Calculations on the reaction O-H* + Ru(C6H6)(chd) → O-Ru(C6H6)(chd·H)* (Ru(C6H6)(chd) = (benzene)(1,3-cyclohexadiene)ruthenium) on model SiOCH: methylated a-SiO<sub>2</sub>, 2.8 Si-CH<sub>3</sub> nm⁻², 1.4 OH nm⁻² (1.45 nm² surface unit cell, gas-phase pressure of 10 Pa) with transition-state theory on optB88-vdW//r2SCAN+rVV10 (remark: r2SCAN+rVV10 missed its lab check on sticking probabilities; a lower path may exist; one patch of a glass that a learned potential made; the product can fall back, so it assumes a further step that takes 1 s; the slab may have a lower form) yield a log10 of the net rate per site in s⁻¹ at 150 °C, ignoring competing reactions of -5.8, a log10 of the net rate per site in s⁻¹ at 250 °C, ignoring competing reactions of -7.7, a log10 of the net rate per site in s⁻¹ at 350 °C, ignoring competing reactions of -9.0 and a log10 of the net rate per site in s⁻¹ at 450 °C, ignoring competing reactions of -9.9.